Simulation summary

DFT-r2SCAN run on Hg4Pt2K (space group P4/mmm) finished: net spin moment = 0.00 μ_B/atom
r2SCAN+rVV10 run on K3Na2In4I9 (space group Immm) finished: cell volume per atom = 38.0 Å3/atom
DFT-r2SCAN run on ReLa2H6 (space group Fm-3m) finished: cell volume per atom = 12.0 Å3/atom
DFT-r2SCAN run on Ir6LaK3O19 (space group R3) finished: ΔE_f = -1.26 eV/atom
r2SCAN+rVV10 run on SnCrTe2 (space group R-3m) finished: shear elastic modulus = 30 GPa, Young's modulus E = 76 GPa
r2SCAN+D4 run on TaTeSe (space group C2/m) finished: ΔE_f = -0.66 eV/atom
r2SCAN+rVV10 run on Sn7CsSe14 (space group R-3) finished: ΔE_f = -0.50 eV/atom
DFT-r2SCAN run on Sn2Ga3Ba3SbO14 (10-10) (space group P321) finished: surface energy per unit area = 0.80 J/m^2
the study of doping limits (r2SCAN, against HSE06's band edges) run on MgZnO2 (space group P3m1) finished: n-type doping limit below the CBM = -1.18 eV, p-type doping limit above the VBM = 0.32 eV, min(n-type doping limit below CBM, p-type doping limit above VBM) = -1.18 eV
r2SCAN+D4 run on Hf2(OH)2C (0001) (space group R-3m) finished: E_vac − E_F = 2.40 eV
DFT-r2SCAN run on Ga4NbCaS (space group P4/nmm) finished: incompressibility = 65 GPa
r2SCAN+rVV10 run on 3R-MoS2 (space group R3m) finished: calculated density = 4.92 g/cm^3, energy above the convex hull of competing phases = -257 meV per atom, cohesive energy of the solid = 5.02 eV/atom [lab value: density 5.0098 g/cm³ (3R, single crystal); MoS2 (P63/mmc): cohesive energy 5.13 eV per atom (heats of formation)]
DFT-r2SCAN run on Nb8Mn3O16 (space group Pmna) finished: calculated density = 5.93 g/cm^3, cohesive energy of the solid = 6.43 eV/atom, DOS at the Fermi level = 0.088 per eV per atom
DFT-HSE06 run on Al2Te2Se (space group Cc) finished: theoretical smallest valence-to-conduction band separation at the same k-point = 2.93 eV, theoretical electronic band gap E_g with SOC included = 2.70 eV
DFT-HSE06 run on AlZn3CuSe2S3 (space group C222) finished: cell volume per atom = 20.7 Å3/atom
r2SCANh run on Ag14In7Ga6IrO28 (space group P-3) finished: ΔE_f = -1.23 eV/atom
r2SCAN+rVV10 run on In4Mg4SiTe12 (space group I-4) finished: calculated density = 4.90 g/cm^3, energy above the convex hull of competing phases = 32 meV per atom, cohesive energy of the solid = 3.10 eV/atom
r2SCAN+U+rVV10 run on Mn2O5Te (space group P-1) finished: net spin moment = 0.00 μ_B/atom
r2SCAN+U run on V3Sr3Ba2O13 (01-1) (space group P-1) finished: ΔE_H* (anion site) = 0.37 eV
DFT-r2SCAN run on Mg5Ca3S8 (space group R-3m) finished: theoretical energy gap = 3.12 eV
DFT-PBEsol run on Sn2Hf3B3 (space group P-6m2) finished: cell volume per atom = 15.1 Å3/atom
DFT-r2SCAN run on SiOS (space group C2), (001) surface finished: VBM depth below vacuum = 6.64 eV
r2SCAN+U run on AgVO4 (space group P-1) finished: net spin moment = 0.00 μ_B/atom
DFT-r2SCAN run on GdMnHf16C9N36 (space group P3) finished: shear elastic modulus = 33 GPa, Young's modulus E = 92 GPa
DFT-HSE06 run on TaAlSrO5 (space group C2/c) finished: net spin moment = 0.00 μ_B/atom
r2SCAN+rVV10 run on Zr4YK6Se10 (space group R-3m) finished: theoretical energy gap = 0.00 eV
r2SCAN+U run on Ni15CrSi8O32 (space group C2/m) finished: ΔE_f = -2.06 eV/atom
r2SCAN+rVV10 run on BaB2O4 (space group C2/c), (001) surface finished: VBM depth below vacuum = 5.50 eV
DFT-r2SCAN run on InPd8B (space group R-3) finished: shear elastic modulus = 44 GPa, Young's modulus E = 121 GPa
r2SCAN+rVV10 run on Tl3TaTe4 (space group I-43m) finished: incompressibility = 22 GPa
the study of a defect in DD-RSH-CAM (with r2SCAN+rVV10's lattice and size correction) run on In2Mg5Li2O9 (space group Cm), H interstitial finished: defect acceptor level above the VBM (DD-RSH-CAM) = 5.77 eV, distance of the deepest charge transition level from the closer band edge, calculated with DD-RSH-CAM = 0.56 eV, H_i donor transition level below the CBM, calculated with DD-RSH-CAM = 0.56 eV, H⁺ interstitial formation energy for E_F at the top of the valence band (DD-RSH-CAM, chemical potential set by H2 gas) = -2.83 eV
DFT-r2SCAN run on tetragonal V5Si3 (110) finished: surface energy per unit area = 2.77 J/m^2